crystal  case  theory  remark  result
amorphous Al2O3 on an amorphous InGaZnO4 substrate  Zn atom (bonded to 3 O at 1.91 to 2.11 Å and 1 S at 2.27 Å; bonded to the added S; 1.7 Å into the amorphous InGaZnO4 from the interface) at an O vacancy with added S (charge 0; 2.6 Å into the amorphous InGaZnO4 from the interface) in a stack  PBEsol ΔSCF on HSE06 geometries  atoms' shifts narrowly missed their lab check; one small model of the interface  Zn 2p core-level shift relative to the same atom in the defect-free structure 0.10 eV; initial-state contribution to the Zn 2p core-level shift relative to the same atom without the defect 0.42 eV; core-hole screening contribution to the Zn 2p shift with respect to the same atom in the absence of the defect -0.32 eV
aqueous scission of the Ge-Ge bond in Ge(OH)-Ge by OH⁻ at the corner of a 10-atom germanium cage terminated with H, a cluster model of Ge (111)  explicit solvation by 3 extra waters, 1 molar etchant, direct channel, not via an adduct  ωB97M-V/C-PCM//B3LYP-D4  this method missed its lab check  free energy of the pre-reaction complex with respect to the isolated reactants at 25 °C 9.9 kJ mol⁻¹; relative free energy of the post-cleavage intermediate carrying a new group on its center (25 °C, sum of isolated reactants set to zero) 37.4 kJ mol⁻¹; Gibbs free energy of the second transition state (H transfer) relative to the separated reactants at 25 °C 80.5 kJ mol⁻¹; free energy of the product complex with respect to the isolated reactants at 25 °C 34.9 kJ mol⁻¹
tetragonal rutile O₂Sn  Re substituting for Sn, M_tot = 1 μ_B at q = +2, M_tot = 2 μ_B at q = +1  HISS  such values missed their lab check  free-to-bound emission linewidth at 0 K (electron capture in charge state +2) 0.54 eV; photoluminescence linewidth at 0 K for recombination of a valence-band hole with the defect in charge state +1 0.56 eV
amorphous gallium-zinc oxide (1:5 Ga:Zn)  O atom (bonded to 1 Ga and 3 Zn; 3.08 Å from the defect) at an O vacancy (charge 0; the missing O was bonded to 4 Zn; nearest metals Zn at 1.5 Å, Zn at 1.8 Å, Zn at 1.9 Å, Zn at 2.5 Å and Zn at 3.3 Å)  HSE06 on r2SCAN geometries  such values missed their lab check; a learned potential made the glass  C_Q (e²qQ/h) of ¹⁷O -3.20 MHz
vacuum-separated Hf0.5Zr0.5O2 (010) slab containing 6 cation planes and constructed from the non-centrosymmetric orthorhombic structure (space group Pca2_1)  polar axis c, Hf and Zr in alternate planes, 2×1 cell, bare, doped with 2 Gd for Hf and 1 O vacancy per 53 Å² cell, dopants in the second cation layer  r2SCAN+rVV10  not checked against measurements; includes a move of the O vacancy to the surface  solution energy with chemical potentials set by bixbyite-type Gd2O3 and m-HfO2 -0.097 eV per Gd; change in the vacuum level difference across the slab relative to the undoped slab (surface closer to the dopants minus surface farther away) -0.80 eV
La-doped zinc-blende Zn0.67Mg0.33O (12.5% of cation sites) with 6.25% compensating cation vacancies  0 GPa, Zn23Mg16La6O48 quasirandom supercell, single configuration  r2SCAN+rVV10  not checked against measurements  unit-cell edge length a 4.616 angstrom
bare Ta(110)  ordered monolayer of the carboxylic acid C7HF5O2 (R-COOH → RCOO* + ½ H2, R = pentafluorophenyl), 3.26 molecules per nm², 2 per cell  BEEF-vdW on rev-vdW-DF2 geometries  this kind of calculation missed its lab check; such changes were mostly too negative; a carboxylate has bent over, and binds through its carbon too  ΔWF upon coating 0.13 eV
Si3H8 on Si-terminated TaSi2(10-12) with a preadsorbed CH3O density of 7.9 × 10¹⁴ cm⁻²  surface cell area 1.53 nm²  rev-vdW-DF2  this method missed its lab check on clean surfaces; the surface itself rearranges; the layer rearranges into a lower form than its reference; an adsorbed state may be short-lived; it may split as it lands; the layer has a lower arrangement that the search missed; the search may have missed a lower arrangement of the layer; may include a further rebuilding of the surface; the clean surface was searched harder than the layer; it binds differently on the clean surface  change in adsorption energy relative to the clean surface (positive = weaker binding) 0.77 eV